DFT results

Compound, Symmetry, Case, Functional, Remark, Result
Ti2PbBiO6, R3, "isolated sheet, 1-layer", DFT (PBE), doubtful: it includes the strain energy of another functional's geometry, formation energy per atom -2.10 eV/atom
Bi4SeS3I4, Pm, -, PET-MAD-S 1.6 (machine-learned potential), -, Debye temperature from elastic constants 111.6 K
MgO, Fm-3m, "Bi substitutional on Mg (Bi_{Mg}), 12.5% Bi substitution", DFT (PBE), doubtful, total magnetic moment per cell 0.376 μ_B; maximum atom-resolved spin moment 0.039 μ_B
InGaNSb, P3m1, "Sn substitutional on Ga (Sn_{Ga}), 25% Sn substitution", DFT-LDA, -, density of states within about 0.4 eV of the Fermi energy 0.234 states/eV per atom
SnGe4STe4, Cm, -, DFT (PBE), -, cell volume per atom 27.6 Å³/atom
CrGeTe2 (100), Pnnm, 13.6 Å thick layer, DFT (PBE), -, density of states within about 0.2 eV of the Fermi energy 0.265 states/eV per atom; spin polarization around the Fermi energy 99.43 %; maximum atom-resolved spin moment 3.458 μ_B
Zr3TiSe8, Pmm2, "isolated sheet, 2L", r2SCAN+D3(BJ), -, nearest-neighbor distance averaged over all atoms 2.561 Å; distance between the outermost atomic planes 14.06 Å; avg. interlayer spacing 7.978 Å
TiMo6, C2/m, -, DFT (PBEsol), -, Debye temperature from elastic constants 443.5 K
ScInN2, -, "(11-20) film, about 7 Å thick, with Y for the outermost Sc", DFT (PBE), -, theoretical bandgap energy 1.16 eV
In2GaSe2S, Cm, -, PBE+D3, -, theoretical min. direct gap 0.591 eV
Ge3SSeTe, P3m1, -, r2SCAN+rVV10, -, electron effective mass m* 0.28 m_0
BiCu (11-20), P6_3/mmc, 4.4 Å thick layer, WC, -, work function φ 4.06 eV